With r2SCAN meta-GGA, we obtain for CaIr2ZnSi (P4/nmm) a unscreened plasma energy of free electrons of 3.35 eV, a lowest plasmon of 17.40 eV, a plasmonic quality −ε1/ε2 at 633 nm of 0.01, a sunlight absorbed by an opaque piece of 43 %, a daylight through a 10 nm film of 22 % and a width of hyperbolic range of 0.00 eV.